Computed values

YCoGe₂ (space group Cmcm, #63), (100) face, 6.1 Å thick film | SG4 | workfunction: 4.00 eV
TiIr₄Al₅ (space group P4/mmm, #123), (110) face, 8.3 Å thick film | PBEsol | workfunction: 4.88 eV
MnRh2Al (space group Fm-3m), (110) surface, 8.4 Å film | PBEsol | workfunction: 4.75 eV
Ti₂CoIn (space group C2/m, #12), (110) face, 9.0 Å thick film | WC | workfunction: 2.83 eV